trigonal MnFeTe2 (space group P-3m1, No. 164) by RPBE (remark: doubtful) -> DOS within ~0.2 eV of E_F 1.539 states/eV per atom, electron spin polarization in an energy window around E_F -59.44 %
hexagonal GaBNAs (space group P-6m2, No. 187), at 2 GPa by r²SCAN+D3(BJ) -> volume strain ε_V -7.989 %